Calculations on the band of the O-H stretch of hydrogen-bonded OH bonded to two Hf (the 3rd highest in wavenumber of 3 such; one mode per cell) at the reacting site after the step O-H* + TiCl4 → O-TiCl3* + HCl on hydroxylated (1̄11)-oriented monoclinic HfO₂ surface with 2.3 × 10¹⁴ terminal and 2.3 × 10¹⁴ bridging OH per cm² (1.3 nm² cell) with r2SCAN+rVV10 (remark: such values missed their lab check in r2SCAN+rVV10; the product may have lower forms) yield a wave number (harmonic) of 3071 1/cm and an ω_harm (D in place of H) of 2240 1/cm. With PW6B95-D3(BJ)//ωB97X-D3(BJ), we obtain for the homogeneous gas-phase protolytic reaction between MoOCl₃ and N₂H₄ producing MoO(NH₂NH)Cl₂ and HCl (remark: the same calculation in ωB97M-V missed its lab check on activation energies) an enthalpy of activation at 298 K (doublet pathway, from separated reactants) of -23.8 kJ mol⁻¹. Calculations on SiF₄ adsorbed on the bare (111) facet of Al (coverage 0.91 per nm², intact) with r2SCAN+rVV10 yield a shortest nonbonded F···Al distance between adsorbate F and surface Al of 3.45 Å and a largest adsorption-induced change in Si-F bond length of 0.002 Å. With r2SCAN with semicore states, we obtain for an O atom (bonded to 2 In and 2 Zn at 1.96 to 2.35 Å) in a-InZnO (In:Zn = 2:1) (defect-free, quenched sample 5) (remark: such values missed their lab check; a learned potential made the glass) a ¹⁷O quadrupole coupling constant (C_Q) of -2.63 MHz. Calculations on surface-bound NiI₂ on aluminum-terminated NiAl(100) with detailed balance with unit sticking on optB88-vdW//rev-vdW-DF2 (remark: the same calculation in rev-vdW-DF2 missed its lab check on binding energies) yield a log10 of the thermal desorption rate constant k_des in s⁻¹ at 200 °C of -40.0, a log10 of the thermal desorption rate constant k_des in s⁻¹ at 300 °C of -30.1 and a log10 of the thermal desorption rate constant k_des in s⁻¹ at 400 °C of -23.1. Calculations on an In atom (bonded to 5 O; 3.62 Å from the defect) at an O vacancy (charge +2; the missing O was bonded to 2 In and 2 Ga; nearest metals Ga at 2.3 Å, Ga at 2.3 Å, In at 2.4 Å, In at 2.4 Å and In at 3.6 Å) in amorphous In-Ga oxide (In:Ga = 2:1) with r2SCAN meta-GGA (remark: not checked against measurements; a learned potential made the glass; without the cell's charged background, about 0.2 eV higher per unit of positive charge; with the core hole its sign may differ) yield an In 1s binding energy shift without final-state effects, relative to the In average in the defect-free film of 0.17 eV and an initial-state In 1s core-level shift (CLS) from the same atom's binding energy in the pristine structure of 0.22 eV. With harmonic transition-state theory on rev-vdW-DF2, we obtain for the splitting of surface-bound RuF₅ into adsorbed RuF₄ and one fluorine adatom on the aluminum-terminated (100) face of RuAl precovered with 22.3 ruthenium atoms per square nanometer (1.07 nm² cell) (remark: this method missed its lab check on clean surfaces' barriers; the layer rearranges into a lower form than its reference; an adsorbed state may be short-lived; it may split as it lands; the layer has a lower arrangement that the search missed; counts from the reactant's rearranged layer; the layer is metastable; may be too fast, as any rise to the separated fragments isn't counted; further bonds break past the saddle) a log10(k1/s⁻¹), forward step, T = 200 °C of 3.9, a log10(k1/s⁻¹), forward step, T = 300 °C of 5.5 and a log10(k1/s⁻¹), forward step, T = 400 °C of 6.6. With HSE06 hybrid DFT, we obtain for the Pdᵢ defect in GaAl₇N₈ [Cm, #8] (an ordered alloy) (remark: a lower state may be missing; not converged with the cell's size; less sure for a partly filled d or f shell; a charge may not be stable; the host's gap may be too narrow; this method missed its lab check) an acceptor ionization energy (0/−) of 4.76 eV and a charge-state transition level (0/−) under the CBM of 0.47 eV. Calculations on Y on Zr's site in ZrSiO4 [I41/amd] (charge -1) with r2SCAN meta-GGA (remark: such values missed their lab check; the frozen core may make Si's shifts 10 to 20% too large) yield an initial-state Si 2p BE shift vs. the perfect crystal (avg. of 2 atoms, 3.0 Å from defect center) of -0.43 eV and a ΔEB(Si 2p) w.r.t. perfect bulk (initial-state approx., 1 atom, 3.7 Å from defect center) of -0.40 eV. With HSE06 hybrid DFT, we obtain for an adjacent Re-on-Mo and O-on-Te substitution pair in suspended monolayer 2H-MoTe₂ (remark: such sites, shapes and spins missed their lab check) a net spin polarization N_↑ − N_↓ in the +1 charge state of 0.0 Bohr magnetons, a minimum Re–O distance for defect charge +1 of 2.04 Å, a Bader charge on Re (q = +1) of 0.46 e, a minimum O–Re distance for defect charge +1 of 2.04 Å, a Bader charge on O (q = +1) of -1.11 e and a net spin polarization N_↑ − N_↓ in the 0 charge state of 1 Bohr magnetons. With transition-state theory on HSE06-D3(BJ)//r2SCAN+rVV10, we obtain for the reaction O-Fe(C5H5)* + H2O → O-Fe(OH)* + CpH (co-reactant's ligand exchange; following O-H* + FeCp2 → O-Fe(C5H5)* + CpH; the grafted Fe is bonded to one O and one OH of the surface) on α-cristobalite SiO2(101) with 4.9 single silanols per nm² (1.63 nm² cell) (remark: r2SCAN+rVV10 missed its lab check on barriers; the products lie above the transition state) a log10 k (s⁻¹) for barrier crossing starting from an intermediate, 300 °C of 6.8 and a log10 k (s⁻¹) for barrier crossing starting from an intermediate, 400 °C of 7.6. With rev-vdW-DF2, we obtain for H substituting for one Si atom in the outermost layer of the Mo/Si-terminated tetragonal MoSi₂(110) surface (H sits at the side of the vacancy, whose formation is included) (remark: this method missed its lab check on pure metals) a substitution energy of H for Si, H from gaseous ½ H₂, Si returned to solid Si of 0.96 eV and a segregation energy E_seg with respect to the same type of site at a depth of 4.5 Å (negative if this site is favoured) of -1.31 eV. With r2SCAN+rVV10, we obtain for Ge(100)-(2×1):H (one H on each dimer atom) after adsorbing 1.6 HF per nm² (1.28 nm² cell) (remark: a rebuilt layer, which a real surface needn't reach) a mean net atomic charge (Bader) of added H with 1 Ge neighbors of -0.32 e and a mean H-Ge bond length for added H bonded to 1 Ge of 1.537 Å. Calculations on an antiparallel bilayer of Bi2SeTe2 in AbCaB CbAcB stacking (sites lettered from the bottom, anions in capitals) with optB86b-vdW (remark: not checked against measurements; sensitive to the choice of valence shells) yield a distance from the top atomic plane of the lower layer to the bottom atomic plane of the upper layer of 2.996 Å. Calculations on Mg segregated at the Σ3 (111)[11̄0] symmetric tilt grain boundary in fcc Rh (one solute atom per 0.75 nm²) with r2SCAN meta-GGA (remark: not checked against measurements; the host has moments that may be an artifact) yield a surface binding energy of the solute relative to a substitutional site in bulk Rh, negative for binding, at the most stable site on either fracture surface of -0.65 eV. Calculations on an F atom (bonded to Mo, and to Ti of the surface; one of 2 alike) of intact adsorbed MoF6 on bare (101) surface of anatase TiO₂ (coverage 0.86 per nm²) with HSE06 ΔSCF on r2SCAN+rVV10 geometries (remark: not checked against measurements; at best metastable, as a reacted form is lower) yield a ΔBE(F 1s) vs. F bonded to Mo in MoF₆(g) of -2.45 eV. Calculations on a freestanding 0.65-nm-thick (112̄0)-oriented thin film of molybdenum monophosphide [P6̄m2, #187] (4 atomic layers, with 5.6 H atoms/nm² adsorbed in an ordered layer on the top face) with r2SCAN meta-GGA (remark: magnetic here, unlike the bulk, perhaps spuriously) yield a H height above the topmost atom of the film of 0.72 Å and a minimum distance between adsorbed H and its nearest Mo neighbor of 1.96 Å. With PBEsol (partly with r2SCAN force constants) + T-matrix, we obtain for the P_Ga defect in monoclinic gallia (tetrahedral Ga site, charge +2) (remark: not checked against measurements; the defect's scattering is probably a little low; a charged defect's resonance can depend on the cell's size) a lowest resonant phonon-scattering frequency, sharp or broad, from the scattering phase shifts of 3.6 THz. With r2SCAN+rVV10, we obtain for a shorted capacitor of wurtzite Al0.67Sc0.33N (0001) between Ti-ended TiN(111) electrodes (8 cation planes thick, ordered alloy with zigzag chains of the rarer cation, rock-salt TiN strained to fit the film, abrupt single-domain model, with 1/3 H added for each outermost cation at its top interface, polarized toward the top interface, at the interface that the polarization points toward) (remark: not checked against measurements; the electrode is strained by up to 5.6%) a maximum protrusion of film nitrogen beyond the film's outermost cations of -0.54 Å. Calculations on Cuᵢ migration in titanium monosilicide [Pnma, #62] (axes b < c < a) with r2SCAN meta-GGA yield a Bader charge of Cu in the lowest-energy configuration of -0.87 e, a magnetic moment of Cu in the lowest-energy state of 0 Bohr magnetons, a defect relaxation volume in the ground state of 14.8 Å³, a nearest copper-titanium separation in the lowest-energy state of 2.30 Å and a nearest copper-silicon separation in the lowest-energy state of 2.32 Å. With HSE06-D3(BJ) on r2SCAN+rVV10 geometries, we obtain for one C atom on free-standing monolayer 1H-WSe2 with one Se vacancy in the upper face (remark: r2SCAN+rVV10 missed the one such barrier measured; bonds of the sheet break open; only between two bound sites, not for getting free; partly strain, at r2SCAN+rVV10's lattice constant) a penetration barrier from the landing site, approaching from above of 5.19 eV and an Eb (from below, from the landing site) of 0.74 eV. With r2SCAN+rVV10, we obtain for a C atom (bonded to 2 H, N and C) of intact adsorbed AlH3(NEtMe2) on bare Cu(111) slab (coverage 1.14 per nm²) (remark: at best metastable, as a reacted form is lower) a carbon–hydrogen bond length of 1.10 Å, a carbon–nitrogen bond length of 1.49 Å, a C–C bond length of 1.52 Å and a vertical position with respect to the top non-H surface atom prior to adsorption of 3.1 Å. With BEEF-vdW on rev-vdW-DF2 geometries, we obtain for an ordered monolayer of the thiol C11H22S (R-SH → RS* + H*, R = undec-10-enyl, H* on a surface anion) on clean GaN(101̄0) (3.04 molecules per nm², 1 per cell) (remark: not checked against measurements) an energy of reaction per attached molecule starting from the unfunctionalised substrate and the gas (negative if downhill) of -3.10 eV. With r2SCAN with half a core hole, we obtain for an O atom (of a hydroxyl; neighbours Zn at 1.94 Å (which has 4 O), Zn at 2.01 Å (4 O), Zn at 2.10 Å (4 O); H at 0.994 Å; 0.99 Å from the defect) at interstitial H (charge +1; as a hydroxyl; nearest metals Zn at 2.5 Å, Ga at 2.5 Å, Zn at 2.5 Å, Zn at 2.6 Å and Zn at 2.7 Å) in amorphous Ga-Zn oxide (Ga:Zn = 1:5) (1 eV broadening, energy scale calibrated to ZnO's measured peak) (remark: such values missed their lab check; a learned potential made the glass) an E_onset (O K-edge, σ = 0.25 Mb) of 533.74 eV, an intensity-weighted mean energy of the O K-edge absorption (528–548 eV) of 540.56 eV, a position of the 1st of 3 absorption peaks at the O K edge of 535.6 eV, an O K-edge XAS peak position (peak 2 of 3) of 540.9 eV and an O K-edge absorption peak energy (3rd of 3 peaks) of 546.0 eV.